Computed values

- lead tin arsenide PbSn$_2$As$_2$ (space group R$\bar{3}$m): r2SCAN+rVV10 states at the Fermi level 0.26 per eV per atom